{"formula": "Zr4Nb2CN5", "sg": "#10", "case": "close dopant pair", "xc": "r²SCAN", "minimum distance between the two carbon atoms [angstrom]": 3.222}
{"formula": "Si6CN7", "sg": "#1", "case": "close dopant pair", "xc": "PBEsol", "minimum distance between the two carbon atoms [angstrom]": 2.724}